Calculated properties

compound, space group, case, method, remark, result, experiment
TbCu3Te3, R-3, -, DFT-r2SCAN, 4f moments left out, total magnetic moment per atom 0.00 μ_B/atom, -
V₅C₂, C2/c, -, DFT-r2SCAN, -, bulk elastic modulus 264 GPa, -
Mn₃CuAl₄, Pmmm, -, DFT-r2SCAN, -, largest atomic magnetic moment 3.04 μ_B; magnetic polarization J 0.00 T; unsigned degree of spin polarisation at EF 0.00 %; E(lowest non-FM order) − E(FM) -6 meV per magnetic atom, -
Cu2Ga2Se3S, C2, -, DFT-HSE06, -, computed band gap 1.54 eV, "CuGaS0.5Se1.5 (alloy, I-42d): optical gap = 1.67 eV (absorption)"
MgHfCl₆, P3̄1c, -, r2SCAN+rVV10, -, computed band gap 4.52 eV, -
Ba₈Bi₁₅VO₄₈, P312, -, DFT-r2SCAN, -, formation enthalpy -1.56 eV atom⁻¹, -
Sr₁₇Cu₁₈AgP₁₈ (201), C2, -, DFT-r2SCAN, -, surface energy 0.98 J/m2, -
Y₂Si₂O₇, P2₁/m, hydrogen interstitial (Hᵢ), "the study of a defect (r2SCAN, against HSE06's band edges)", -, E_f(defect) at EF = (EV + EC)/2 for the most favorable chemical potentials 1.41 eV, -